[HSE06] β-NaFeO2-type lithium gallium diselenide: theoretical band-gap energy = 3.26 eV [experiment: band gap = 3.34 eV (single crystal, 298 K)]
[r2SCAN+rVV10] Th2AuGe3(103) surface [No. 44]: γ_surf = 1.08 J/m²
[HSE06+D3] MgIn2Se4 [I-4]: net spin moment = 0.00 μB/atom
[r2SCAN] tantalum-doped WS2 with a dopant concentration of 10^20.35 cm⁻³, grown at 1100 °C and anion share 0: log10 of the free hole concentration p in cm⁻³ = 20.35, supersaturation of the dopant = -0.336 eV
[PBE] CaAuAl(101) surface [No. 62]: γ_surf = 0.70 J/m²
[r2SCAN+rVV10] FrSbO3(0001) surface [No. 148]: semi-local DFT ionization potential (IP) = 4.02 eV, semilocal EA = 0.71 eV
[HSE06] Li2BaI4 [No. 125]: theoretical band-gap energy = 4.98 eV
[r2SCAN+rVV10] LiReAl [P4/nmm], (001) surface: γ_surf = 0.46 J/m²